Calculated properties

Within rev-vdW-DF2, Ge₄C (C2/m) (remark: doubtful: it includes the strain energy of another functional's geometry) is found to have a formation energy of 0.39 eV/atom.